Simulation summary

monoclinic LuScTl$_{2}$Se$_{4}$ (space group #10)
functional: r2SCAN
heat of formation: -1.50 eV per atom

orthorhombic InRu$_{2}$P (space group #63)
functional: r2SCAN
heat of formation: -0.38 eV per atom

CoGeF4 (space group Pmn21)
functional: LDA
remark: doubtful: it includes the strain energy of another functional's geometry
heat of formation: -1.92 eV per atom

hexagonal LaHI$_{2}$ (space group #194)
functional: vdW-DF
heat of formation: -1.64 eV per atom

orthorhombic AgCu$_{2}$GaS$_{4}$ (space group #31)
functional: r2SCAN
heat of formation: -0.42 eV per atom

tetragonal BaAgPSe$_{4}$ (space group #82)
functional: SevenNet-0 (machine-learned potential)
heat of formation: -0.69 eV per atom

trigonal W$_{2}$VSe$_{4}$Te$_{2}$ (space group #156)
functional: HSE06+D3(BJ)
remark: doubtful: it includes the strain energy of another functional's geometry
heat of formation: -0.49 eV per atom

V6WSi (space group Pm-3)
functional: RPA@r2SCAN
heat of formation: -0.19 eV per atom